Simulation summary

[GGA-PBEsol] orthorhombic ZrP₂(010) surface (space group Pnma), 3.5 Å thick film: specific surface energy = 1.33 J m-2
[GGA-PBE] InGaSc2O6 (space group Cm) (remark: doubtful: it includes the strain energy of another functional's geometry): E_form = -2.51 eV per atom